Simulation summary

A S-on-C substitution complexed with a vanadium-on-Si substitution in 4H-SiC (4H polytype, charge +2, spin 1/2, on the quasi-cubic site of C and the quasi-cubic site of Si, about Cs symmetry, nucleus: C with 3 Si at 1.86 to 1.87 Å and 1 V at 1.95 Å, 1.95 Å from the atom with the most spin, mean of 2 alike) was studied in HSE06 hybrid DFT, where its principal ¹³C hyperfine coupling constant of smallest magnitude equals -7.56 MHz, its ¹³C hyperfine principal value A2 (intermediate in magnitude) equals -16.7 MHz, its largest-magnitude principal value of the ¹³C hyperfine tensor equals -17.6 MHz and its core spin-polarisation contribution to the ¹³C Fermi contact term equals 0.61 MHz.